With r2SCAN+D3(BJ), we obtain for I6 Pb1 Sn1 (space group R3) (-2.4% strain along [11-20], no Poisson relaxation) a CBM effective mass of 0.80 m_0.
Calculations on Cd1 O3 Sn1 (space group C2/m) with PBE yield a CBM effective mass of 0.19 m_0.